DFT results

Fe3Ni6Zn (P2_1/m, monoclinic) / DFT (r2SCAN) / magnetic moment per atom: 1.24 Bohr magnetons per atom
YNi2Ga5 (Immm, orthorhombic) / DFT (PBEsol) / magnetic moment per atom: 0.00 Bohr magnetons per atom
Y4CS3 (R-3m, rhombohedral) / r²SCAN+rVV10 / magnetic moment per atom: 0.00 Bohr magnetons per atom
Cs3Pd2Hg7 (I4/mmm) / r²SCAN+rVV10 / magnetic moment per atom: 0.00 Bohr magnetons per atom
Co2TiIn (Fm-3m, cubic) / DFT (r2SCAN) / magnetic moment per atom: 0.00 Bohr magnetons per atom
(SF6)7(PF6) (Im-3m, cubic) / rev-vdW-DF2 (remark: the magnetic order is undecided) / magnetic moment per atom: 0.02 Bohr magnetons per atom
MgRuGa (I4mm, tetragonal) / DFT (r2SCAN) / magnetic moment per atom: 0.00 Bohr magnetons per atom
Cr3Si-type V3As / DFT (PBEsol) / magnetic moment per atom: 0.00 Bohr magnetons per atom